Computed values

Task: estimate the PET-OMat-S (machine-learned potential) result for SnSi6C [Pm, #6] (under biaxial strain of -0.75% in the (100) plane).
Answer: lowest optical phonon at the zone centre (negative if imaginary) 61.92 cm⁻¹

Q: What does DFT-PBEsol give for ZrV4W [F-43m, #216] (under an applied pressure of 3 GPa)?
A: The density of states within about 0.2 eV of the Fermi level is 1.412 states/eV per atom.

Q: What does PET-OMAD-S (machine-learned potential) give for Nb4V3Mo2 [P-3m1]?
A: The lowest optical phonon at the zone centre (negative if imaginary) is 97.82 cm⁻¹.

Q: What does r2SCAN+rVV10 give for LaSI [R-3m, #166]?
A: The volume is 35.2 Å³/atom.